Calculated properties

Calculations on Co$_{4}$Ni$_{5}$In in P4/mmm with DFT-r2SCAN yield a transverse sound velocity v$_{t}$ of the polycrystalline aggregate of 2.853 km s⁻¹ and a Debye temperature Θ$_{D}$ from the average sound velocity of 419.2 K. Calculations on NpOs$_{2}$Si$_{2}$ in I4/mmm with DFT-PBEsol yield a transverse sound velocity v$_{t}$ of the polycrystalline aggregate of 2.184 km s⁻¹ and a Debye temperature Θ$_{D}$ from the average sound velocity of 288.6 K. Calculations on PtCo$_{4}$Ni$_{3}$ in P3m1 with DFT-PBEsol yield a transverse sound velocity v$_{t}$ of the polycrystalline aggregate of 3.088 km s⁻¹ and a Debye temperature Θ$_{D}$ from the average sound velocity of 459.1 K. Calculations on Mn4Co5 in I4/mmm with DFT-r2SCAN yield a transverse sound velocity v$_{t}$ of the polycrystalline aggregate of 3.484 km s⁻¹ and a Debye temperature Θ$_{D}$ from the average sound velocity of 499.9 K. Calculations on Mg$_{2}$GdAg in I4/mmm with DFT-HSE06 yield a transverse sound velocity v$_{t}$ of the polycrystalline aggregate of 1.862 km s⁻¹ and a Debye temperature Θ$_{D}$ from the average sound velocity of 219.9 K. With DFT-r2SCAN, we obtain for Mn$_{5}$CoZn$_{4}$ in P4/mmm a transverse sound velocity v$_{t}$ of the polycrystalline aggregate of 2.857 km s⁻¹ and a Debye temperature Θ$_{D}$ from the average sound velocity of 393.9 K. With DFT-PBEsol, we obtain for Pt$_{2}$Ni$_{3}$ in I4/mmm a transverse sound velocity v$_{t}$ of the polycrystalline aggregate of 2.621 km s⁻¹ and a Debye temperature Θ$_{D}$ from the average sound velocity of 377.4 K. Calculations on W$_{2}$CrMn$_{3}$ in R-3m with DFT-r2SCAN (remark: doubtful) yield a transverse sound velocity v$_{t}$ of the polycrystalline aggregate of 3.305 km s⁻¹ and a Debye temperature Θ$_{D}$ from the average sound velocity of 462.1 K.